r2SCAN meta-GGA gives a neutral vacancy on the Pd sublattice (site 1 of 5) in BiAuPd₁₄ [No. 123] (32-atom supercell, referenced to the pure elements) a formation energy of 1.11 eV.

vdW-DF2 gives a neutral Pd vacancy (site 3 of 4) in Hf2Pd9Bi [P4/mmm] (24-atom cell, from the pure elements) (remark: doubtful: it includes the strain energy of another functional's geometry) a formation energy of 1.01 eV.

PET-OMat-S (machine-learned potential) predicts that a neutral vacancy on the N sublattice in V₃N₂ [No. 167] (40-atom cell, V-rich growth conditions) has a formation energy of -0.23 eV.

r2SCAN+D3(BJ)-ATM predicts that a neutral vacancy on the Ga sublattice (site 2 of 3) in ordered In₀.₂₅Ga₀.₇₅Sb [No. 6] (32-atom supercell, referenced to the pure elements) (remark: doubtful: it includes the strain energy of another functional's geometry) has a formation energy of 2.54 eV.